Calculated properties

formula & symmetry & case & functional & result & lab value \\
\hline
wurtzite ZnSe & P63mc & I substituting for Se, under +2% of biaxial strain in the (0001) plane, 1 in 18 & DFT-PBEsol & a-axis lattice constant 4.059 angstrom; c 6.510 angstrom; mean dopant-site bond length (CN = 4) 2.784 angstrom; change in average atomic volume 0.787 % & - \\
Ir5Sn7 & I4mm & Sb substituting for Sn (site 2 of 3), 14.3% Sb & DFT-PBE & a-axis lattice constant 8.676 angstrom; c 6.565 angstrom; mean dopant-site bond length (CN = 10) 3.027 angstrom; change in average atomic volume 0.396 % & - \\
La$_2$O$_3$ (lanthanum oxide) & P-3m1, #164 & - & DFT (LDA) & a-axis lattice constant 3.887 angstrom; c 5.955 angstrom; theoretical density 6.944 g cm⁻³; mean distance to the closest neighbouring atom 2.404 angstrom; minimum interatomic distance 2.337 angstrom & a = 3.95, c = 6.15 Å (La2O3 type), density 6.51 g/cm³ (approximate) \\
ordered CsIn$_{0.5}$Al$_{0.5}$Br$_2$Cl & I4/mmm, #139 & - & DFT-PBEsol & a-axis lattice constant 7.904 angstrom; c 10.56 angstrom; theoretical density 4.016 g cm⁻³; mean distance to the closest neighbouring atom 2.771 angstrom; minimum interatomic distance 2.300 angstrom & - \\